DFT results

r²SCAN run on GaMn2W(110) in P4/mmm, 6.3-Å-thick slab (remark: doubtful) finished: work function φ = 4.7 eV
HSE12 run on Hf2Fe2IrRhAlIn in I212121 finished: average volume per atom = 15 A^3/atom